- (116) PdHgAs surface in I4/mmm, tetragonal: PBEsol surface energy 0.73 J/m2
- (110) Si$_{11}$As$_4$ surface in F$\bar{4}$3m, cubic: r2SCAN surface energy 1.29 J/m2
- (0001) InGaSe$_2$ surface in P$\bar{6}$m2, hexagonal: r2SCAN+rVV10 surface energy 0.13 J/m2
- (10$\bar{1}$0) LuScVMoC$_4$ surface in P$\bar{6}$m2, hexagonal: PBEsol surface energy 2.27 J/m2
- (311) Ti$_2$WRe surface in Fm$\bar{3}$m, cubic: PBEsol surface energy 2.74 J/m2
- (01$\bar{1}$1) PoTe surface in P3$_2$21, trigonal: r2SCAN+rVV10 surface energy 0.32 J/m2
- Zr2CoCuGe2 in I-42d, (111) surface, no spin: r2SCAN (remark: may be polar) surface energy 2.11 J/m2
- (2$\bar{1}$$\bar{1}$3) HfGeBr$_3$Cl$_3$ surface in R3, rhombohedral: r2SCAN surface energy 0.12 J/m2
- (100) Sb$_{12}$SiO$_{20}$ surface in I23, cubic: r2SCAN (remark: perhaps lowered by a distortion) surface energy 0.38 J/m2
- (001) Cd$_2$Sn$_2$SbP$_3$ surface in C2, monoclinic: r2SCAN+rVV10 (remark: may be polar) surface energy 0.75 J/m2
- NaSbP2S6 in P21, (10-1) surface: r2SCAN surface energy 0.10 J/m2
- (010) Ca$_5$YPbCBiO surface in Pmmm, orthorhombic: r2SCAN surface energy 1.06 J/m2
- (10$\bar{1}$7) Sr$_2$Ir$_3$Sb surface in R$\bar{3}$m, rhombohedral: r2SCAN surface energy 0.79 J/m2
- Fe2GeS4 in P-42m, (311) surface: r2SCAN surface energy 0.56 J/m2
- (10$\bar{1}$0) AgCuGa$_2$O$_4$ surface in P$\bar{6}$m2, hexagonal: r2SCAN surface energy 0.88 J/m2
- (24$\bar{1}$) Te$_3$Se$_3$ surface in Cm, monoclinic: r2SCAN+rVV10 surface energy 0.10 J/m2